First-principles data

GGA-PBE gives cubic NbTa₃Na₄O₁₂ (space group Im3̄m, #229) (remark: doubtful: it includes the strain energy of another functional's geometry) a ΔE_mix vs. Pm3̄m NaTaO₃ and Pm3̄m NaNbO₃ of 0.365 meV per atom.
TPSS predicts that trigonal NbTa₂Na₃O₉ (space group P3̄m1, #164) (remark: doubtful: it includes the strain energy of another functional's geometry) has a ΔE_mix vs. Pm3̄m NaTaO₃ and Pm3̄m NaNbO₃ of 0.437 meV per atom.